Simulation summary

With WC, we obtain for TaAg (No. 67) a N(E) within ~0.2 eV of E_F of 0.714 states/eV per atom and a mean carrier speed at the Fermi energy of 4.509 10⁵ m/s. With DFT (PBEsol), we obtain for Ti6AlGa2N3 (C2/c) a volume per atom of 12.8 Å³/atom. With r2SCAN meta-GGA, we obtain for TaMo3 (No. 71) a N(E) within ~0.2 eV of E_F of 0.429 states/eV per atom. Calculations on Zr5Ru4Co (P4/mmm) (at 9 GPa) with r2SCAN meta-GGA yield a dilatation ΔV/V of -4.335 %. Calculations on CaLaAgSSe2 (No. 63) with DFT (PBEsol) yield a crystallographic density D_x of 5.471 g/cc, a mean nearest-neighbour (NN) spacing of 2.678 Å, a lattice parameter a of 4.112 Å, a b-axis lattice constant of 13.13 Å, a cell length c of 10.72 Å and an average distance from the Ag site to its 4 nearest neighbors of 2.563 Å. With TASK, we obtain for La3FeO6 (No. 36) a maximum spin magnetic moment on a single atom of 4.054 μB. With r2SCAN meta-GGA, we obtain for BaMoS4 (No. 88) ((001) biaxial strain, ε = +1.6%) a volume per atom of 29.0 Å³/atom. Calculations on AgCrTeF2 (P4/mmm) (spins up-up-down) with DFT (PBEsol) yield a mean nearest-neighbour (NN) spacing of 2.278 Å.